Calculated properties

Task: estimate the r2SCAN result for monoclinic NaTiO5As in P21/c.
Answer: 3d-projected electron count per Ti site in the occupied bands 1.9, band center ε_3d − E_VBM of occupied Ti states -2.59 eV, 4s-projected electron count per As site in the occupied bands 0.5, band center ε_4s − E_VBM of occupied As states -8.24 eV, 4p-projected electron count per As site in the occupied bands 1.2 and band center ε_4p − E_VBM of occupied As states -4.68 eV

Q: What does r²SCAN+rVV10 give for monoclinic Ga3AsTeSe2 in Cm?
A: The density-of-states mass of conduction electrons is 0.12 m0, the effective conduction band density of states (300 K) is 1e+18 cm⁻³, the gap to the next-higher conduction band is 1.34 eV, the hole effective mass mp* is 0.47 m0, the valence band DOS mass is 1.0 m0 and the effective density of states in the valence band at 300 K is 2.5e+19 cm⁻³.

Q: What does r2SCAN give for orthorhombic Cu2GeTe2S in Imm2?
A: The shear modulus is 26.0 GPa, the Young modulus is 68.4 GPa, the negative ratio of transverse to axial strain is 0.31, the ρ_calc is 5.67 g/cc, the bulk modulus B is 61.1 GPa and the universal anisotropic index is 0.97.

Task: estimate the r2SCAN result for tetragonal Pt4Ni4Fe in I4/mmm.
Answer: heat of formation -0.2 eV/atom